First-principles data

- otherwise hydrogen-covered (11-20) face of 4H-SiC, reaction CH3Cl(g) → CH3* + Cl* (dissociative adsorption; CH3 goes to the C atom and Cl to the Si atom) at two bonded surface atoms (bare Si and bare C), cell area 1.07 nm²: r²SCAN+rVV10 zero-point energy correction to the activation barrier from the adsorbed state -0.10 eV, vibrational zero-point contribution to the saddle-point energy relative to the reactants at infinite separation -0.05 eV, ZPE(adsorbed pre-reaction complex) − ZPE(separated reactants) 0.05 eV, ZPE correction to the reaction energy, separated reactants to product 0.12 eV